DFT results

When a neutral Cu vacancy (7-fold site) in YCu3Ga2 (P63/mmc) (36-atom cell) is calculated with mBEEF, the N(E) within ~0.4 eV of E$_F$ is 0.429 states/eV per atom.
We ran r²SCAN on the (100) face of La$_2$Al$_2$Ge (Cmcm) (4.1-Å-thick slab) (remark: doubtful: the cells may differ in a second way, such as a distortion that only some of them made, so their differences needn't come from the stated change) and found that its N(E) within ~0.2 eV of E$_F$ is 0.733 states/eV per atom.
When HfZrMnSi2 (C2/m) is calculated with r²SCAN, the Zr–neighbour distance averaged over the 8 closest atoms is 2.887 Å.
When the (110) face of B2 ScIr (13.5-Å-thick slab) is calculated with LDA (remark: doubtful: it includes the strain energy of another functional's geometry), the surface energy σ is 2.27 J m-2.
When Ti2GaC MAX phase (P63/mmc) is calculated with PBEsol, the ΔE$_f$ is -0.84 eV/atom.
When HfCo$_3$Al$_2$ (P-3m1) is calculated with LDA, the N(E) within ~0.4 eV of E$_F$ is 0.645 states/eV per atom, the spin polarization near the Fermi level is 8.40 % and the maximum spin magnetic moment on a single atom is 0.216 μ_B.
When a (001) surface slab of MgPd$_2$As (approximately 8 Å thick, indexed in the ordered unit cell, with In on the outermost Mg sites) is calculated with PBEsol, the electron work function is 4.66 eV.
When a neutral Ti vacancy (site 2 of 2) in WTi3Mo2C6 (C2/m) (36-atom cell) is calculated with r2SCAN+SOC, the N(E) within ~0.4 eV of E$_F$ is 0.303 states/eV per atom.
When the (110) face of Ni$_3$AgAl$_4$ (P4/mmm) (4.1-Å-thick slab) is calculated with LDA, the electron work function is 4.79 eV.
We ran LDA on a Ba atom occupying a Sc lattice site ($\mathrm{Ba_{Sc}}$) in orthorhombic perovskite scandium aluminate (1 of 8 replaced) (remark: doubtful: it includes the strain energy of another functional's geometry) and found that its energy of substitution is 6.61 eV.
When the (010) face of TiMo$_2$NbC$_4$ (C2/m) (7.7-Å-thick slab) is calculated with r²SCAN, the calculated VBM–CBM gap is 0.00 eV.
We ran r²SCAN on an As atom occupying a Ti lattice site ($\mathrm{As_{Ti}}$) in TiRh$_3$ (Pm-3m) (1 of 8 replaced) and found that its N(E) within ~0.4 eV of E$_F$ is 0.787 states/eV per atom.